According to DFT-HSE06, Sc2B2O4SeS [Cm] has a theoretical bandgap energy of 2.84 eV.
According to optB88-vdW, AuPdAgIn [Pmmm] has a volume of 17.9 Å^3/atom.
At the DFT-PBEsol level, Be2SSe [P-4m2] (under an applied pressure of 8 GPa) (remark: without LO-TO splitting) shows a highest phonon wavenumber at q = 0 (without LO–TO splitting) of 683 1/cm.
According to HSEsol, Hf2Cl4I3Br [P1] has a theoretical bandgap energy of 3.43 eV.
At the DSH level, Sr3CaS2O2 [Cmmm] shows a theoretical bandgap energy of 4.59 eV.
At the DFT-HSE06 level, GaAl4As2N3 [C2] (on the lattice of GaAl4P2N3) shows a theoretical bandgap energy of 1.69 eV.
At the PET-OMat-S (machine-learned potential) level, wurtzite magnesium selenide [P6_3mc] shows a volume of 27.0 Å^3/atom.
According to r2SCAN+D3(BJ), SrLu2S2H4 [I4/mmm] (uniaxial [100] strain of -0.5%) has an energy relative to the unstrained structure of 0.169 meV/atom and a uniaxial stress (+ tensile, − compressive) of -0.762 GPa.
According to DFT (LDA), Mg2Zn3Se5 [R3m] has a heat of formation of -0.83 eV per atom.
At the DFT-PBEsol level, ScGa2AlN4 [I-4] (using the ScIn2AlN4 cell parameters) shows a theoretical minimum direct band gap of 2.216 eV.
At the DFT-r2SCAN level, In2AlBAs4 [Amm2] (+2.25% (001) biaxial strain, out-of-plane dimension fixed) shows a theoretical bandgap energy of 0.00 eV.
At the DFT-PBEsol level, Li2BaSrSb2 [P-3m1] shows a volume of 28.8 Å^3/atom.
At the DFT-HSE06 level, Y2Ni2GeSi [P-6m2] shows a lowest Γ-point phonon frequency excluding acoustic modes (imaginary reported as negative) of 79.02 1/cm.
According to optB88-vdW, Ba2RuAlO6 [Fm-3m] (remark: not the ground state) has a magnetic moment of 0.26 μB per atom.
According to DFT-HSE06, SnPbGe4S2Te4 [Cm] (+3% (001) biaxial strain, out-of-plane dimension fixed) (remark: without LO-TO splitting) has a highest phonon wavenumber at q = 0 (without LO–TO splitting) of 218 1/cm.
According to DFT-PBEsol, Ba2PtH4 [I4/mmm] (using the Sr2PtH4 cell parameters) (remark: doubtful: two programs disagree under PBEsol) has a direction-averaged optical dielectric constant of 8.580, an isotropically averaged refractive index n(λ → ∞) of 2.929 and a linear birefringence (e-ray index minus o-ray index) of -0.173.
At the HSEsol level, Ti4CN2 [I-4m2] shows a N(E) within ~0.2 eV of E_F of 0.498 states/eV per atom.
At the PET-OMat-S (machine-learned potential) level, MgZnO2 [Pmmn] (+1.5% biaxial strain in the (100) plane, other dimensions held) shows an energy relative to the unstrained structure of 4.979 meV/atom and an average in-plane stress (tensile positive) of 5.227 GPa.
At the DFT (LDA) level, Li3Te2 [P-3m1] shows a volume of 22.0 Å^3/atom.
According to r2SCAN+D3(BJ)-ATM, ZrAuCl6 [P-1] has a N(E) within ~0.2 eV of E_F of 0.567 states/eV per atom.
According to SCAN, RuRhPt4Al6 [I4/mmm] has a volume of 13.6 Å^3/atom.
At the PET-OMAD-S (machine-learned potential) level, Nb2WAlC2 [P6_3mc] shows a Hill-averaged shear modulus G_H of 117.4 GPa, a VRH-averaged elastic modulus E of 295.4 GPa, an elastic stiffness constant C11 of 330.1 GPa, an elastic stiffness constant C12 of 122.3 GPa, an elastic stiffness constant C13 of 147.7 GPa and an elastic stiffness constant C33 of 337.0 GPa.
At the DFT-PBEsol level, Ba4O3 [P-43m] shows a Hill-averaged shear modulus G_H of 9.87 GPa, a VRH-averaged elastic modulus E of 27.09 GPa, an elastic stiffness constant C11 of 43.73 GPa, an elastic stiffness constant C12 of 31.12 GPa, an elastic stiffness constant C44 of 13.33 GPa and a VRH Poisson's ratio of 0.372.
At the DFT-r2SCAN level, CrCuTe4 [P2/m] (-1.5% isotropic strain within the (100) plane) shows a N(E) within ~0.2 eV of E_F of 0.300 states/eV per atom, a spin polarisation near the Fermi level of -28.39 %, a maximum atom-resolved spin moment of 3.124 μ_B, an energy relative to the unstrained structure of 3.574 meV/atom and an average in-plane stress (tensile positive) of -1.381 GPa.
At the GFN1-xTB (tight binding) level, CSi3 [P-6m2] (+1.5% isotropic strain within the (0001) plane) shows a volume of 16.7 Å^3/atom.
At the DFT-r2SCAN level, Y4Te3S4 [C2/m] (remark: doubtful) shows a reciprocal of the direction-averaged inverse hole effective mass of 0.616 m0.
At the DFT-PBEsol level, RbScTe2 [R-3m] (uniaxially strained by +1% along [1-100], zero transverse strain) (remark: doubtful) shows an ε_s of 16.2.
At the DFT-PBEsol level, InGa2Al [Pmmm] shows a compression modulus of 55 GPa.
According to DFT-HSE06, La3LuN2Se2F2 [Cm] has a theoretical bandgap energy of 2.68 eV.
At the PET-OMAD-S (machine-learned potential) level, LaSc2Ga2N5 [R-3m] shows a compression modulus of 192 GPa.
At the DFT-HSE06 level, SrAuP [P-6m2] shows a compression modulus of 69 GPa.
According to r2SCAN+SOC, geikielite (magnesium titanium trioxide) has a theoretical bandgap energy of 4.06 eV. In the lab, it shows a band gap of 3.7 eV (298 K).